Calculations on ScSbSeTe2 (Cm) with PBE+D3(BJ) yield an average Sc-site bond length (6 nearest neighbors) of 2.861 Å.

Calculations on Sc2Ga2SiO8 (C2/m, no. 12) with PBE yield an average Sc-site bond length (6 nearest neighbors) of 2.120 Å.

With PBE, we obtain for ScNbO4 (scandium niobate) (P2_1/c, no. 14) an average Sc-site bond length (6 nearest neighbors) of 2.181 Å.

Calculations on Sc2GeSiO7 (Cm, no. 8) with PBEsol yield an average Sc-site bond length (6 nearest neighbors) of 2.117 Å.